{"formula": "Ga-adatom-stabilized clean GaN(0001)-(2×2) surface", "case": "neutral Sn atom on Ga's site, 1.05 nm² surface cell", "xc": "rev-vdW-DF2//r2SCAN+rVV10", "remark": "r2SCAN+rVV10 missed its lab check; the polar slab has an unscreened field", "segregation energy from the fifth atomic layer to the top atomic layer (a threefold site) (negative if favourable) [eV]": -1.90, "segregation energy from the fifth atomic layer to the third atomic layer (negative if favourable) [eV]": -0.27}